Simulation summary

BiCoZr [F-43m, No. 216], neutral bismuth-on-cobalt antisite (Bi_Co), pure-element reservoirs, 24-atom supercell | MACE-MPA-0 (machine-learned potential) | defect formation energy 5.92 eV
K [Im-3m], neutral K vacancy, 32-atom cell, from the pure elements | PBEsol | defect formation energy 0.33 eV; vs experiment: K (bcc, Im-3m): vacancy formation energy = 0.34 eV
LaPd5 [P6/mmm], neutral Pd vacancy (8-fold site), 36-atom cell, Pd-rich | MACE-MPA-0 (machine-learned potential) | defect formation energy 1.30 eV
Pb2SeTe [R-3m, No. 166], neutral tellurium-on-selenium antisite (Te_Se), pure-element reservoirs, 28-atom supercell | MACE-MPA-0 (machine-learned potential) | defect formation energy 0.34 eV
TiZrN2 [P3m1, No. 156], neutral missing nitrogen atom (V_N), pure-element reservoirs, 36-atom supercell | PBE | defect formation energy 2.78 eV
InSc2YN4 [I-4m2, No. 119], neutral missing indium atom (V_In), pure-element reservoirs, 32-atom supercell | PET-OMat-S (machine-learned potential) | defect formation energy 3.91 eV
CuAu-ordered GaInP2, neutral missing phosphorus atom (V_P), pure-element reservoirs, 32-atom supercell | PBE | defect formation energy 2.68 eV
monoclinic HfO2 [P2_1/c, No. 14], neutral hydrogen at an interstitial site (H_i), 24-atom supercell, Hf-rich conditions | PBEsol | defect formation energy 2.41 eV
Ga5AlP2As4 [Pm], neutral Al-on-P antisite (next to 1 Al and 3 Ga), 24-atom cell, from the pure elements | SevenNet-0+D3(BJ) (machine-learned potential) | defect formation energy 2.17 eV
Mo2Ta2S7Se [P3m1], neutral Mo vacancy (site 2 of 2), 36-atom cell, from the pure elements | rev-vdW-DF2 (remark: doubtful: it includes the strain energy of another functional's geometry) | defect formation energy 6.07 eV
NbTaN2 [P-6, No. 174], neutral missing tantalum atom (V_Ta) (3-fold site), pure-element reservoirs, 36-atom supercell | MACE-MPA-0 (machine-learned potential) | defect formation energy 1.94 eV
Zr3HfO8 [P-4m2, No. 115], neutral missing hafnium atom (V_Hf), pure-element reservoirs, 48-atom supercell | revPBE (remark: doubtful: it includes the strain energy of another functional's geometry) | defect formation energy 15.60 eV
MoSTe [P-3m1], neutral Te interstitial, 36-atom cell, from the pure elements | PBE+D3(BJ) (remark: doubtful: the cells may differ in a second way, such as a distortion that only some of them made, so their differences needn't come from the stated change) | defect formation energy 1.82 eV
ZrHf3CN3 [Pmm2, No. 25], neutral boron at an interstitial site (B_i), pure-element reservoirs, 32-atom supercell | PBE (remark: doubtful: it includes the strain energy of another functional's geometry) | defect formation energy 3.95 eV
NbTiCN [R3m, No. 160], neutral missing niobium atom (V_Nb), pure-element reservoirs, 28-atom supercell | PBEsol | defect formation energy 3.76 eV
Al5BN4P2 [P3m1, No. 156], neutral boron self-interstitial (B_i), pure-element reservoirs, 36-atom supercell | revTPSS (remark: doubtful: it includes the strain energy of another functional's geometry) | defect formation energy 0.74 eV
Cu [Fm-3m], neutral Cu interstitial, 27-atom cell, from the pure elements | PBEsol | defect formation energy 5.03 eV
Cd3SSeTe [P3m1, No. 156], neutral tellurium-on-sulfur antisite (Te_S), pure-element reservoirs, 24-atom supercell | PBE | defect formation energy 0.32 eV
ZnMg5O6 [C2/m, No. 12], neutral missing oxygen atom (V_O) (next to 6 Mg), pure-element reservoirs, 24-atom supercell | PBEsol (remark: doubtful: it includes the strain energy of another functional's geometry) | defect formation energy 6.69 eV
GeSi7 [R3, No. 146], neutral silicon-on-germanium antisite (Si_Ge), 32-atom supercell, Si-rich conditions | optB88-vdW (remark: doubtful: it includes the strain energy of another functional's geometry) | defect formation energy 1.34 eV
MoTi3Si4 [Pmmm, No. 47], neutral molybdenum-on-titanium antisite (Mo_Ti) (site 3 of 3), -1.5% biaxial epitaxial strain on (010) (ordered-phase indexing), 32-atom simulation cell, elemental phases as reference | PET-MAD-S 1.6 (machine-learned potential) | defect formation energy 1.23 eV
chalcopyrite ZnGeAs2 [I-42d, No. 122], neutral oxygen at an interstitial site (O_i), pure-element reservoirs, 32-atom supercell | MACE-MPA-0+D3(BJ) (machine-learned potential) | defect formation energy -1.10 eV
AlInScN3 [P3m1, No. 156], neutral aluminum-on-indium antisite (Al_In), pure-element reservoirs, 24-atom supercell | MACE-MPA-0 (machine-learned potential) | defect formation energy -2.47 eV
CdHg3SeTe3 [Pmm2], neutral Cd interstitial, 32-atom cell, from the pure elements | vdW-DF-cx (remark: doubtful: it includes the strain energy of another functional's geometry) | defect formation energy 1.44 eV
1T-PtTe2, neutral missing platinum atom (V_Pt), 27-atom supercell, Pt-rich conditions | PBE | defect formation energy 1.95 eV
Nb3CrS6 [P6_322, No. 182], neutral missing chromium atom (V_Cr), pure-element reservoirs, 40-atom supercell | SevenNet-0 (machine-learned potential) | defect formation energy 1.72 eV
beta-WSi2, neutral fluorine at an interstitial site (F_i), 27-atom supercell, W-rich conditions | r2SCAN+D3(BJ)-ATM+SOC | defect formation energy 2.88 eV
SnGe9Si2 [P3m1, No. 156], neutral tin-on-germanium antisite (Sn_Ge) (site 5 of 9), pure-element reservoirs, 36-atom supercell | PBEsol | defect formation energy 0.24 eV
zinc-blende GaP [F-43m], neutral P vacancy, 32-atom cell, P-rich | PET-OMat-S (machine-learned potential) | defect formation energy 3.17 eV
AlGaTi [I4_1md, No. 109], neutral missing titanium atom (V_Ti) (next to 6 Al, 4 Ga and 2 Ti), pure-element reservoirs, 24-atom supercell | PBEsol | defect formation energy 1.97 eV
TiZrBa2O6 [Fm-3m, No. 225], neutral missing barium atom (V_Ba), pure-element reservoirs, 40-atom supercell | WC (remark: doubtful: it includes the strain energy of another functional's geometry) | defect formation energy 8.82 eV
TiZr2N3 [P-3m1, No. 164], neutral missing zirconium atom (V_Zr), pure-element reservoirs, 24-atom supercell | PBEsol | defect formation energy 3.57 eV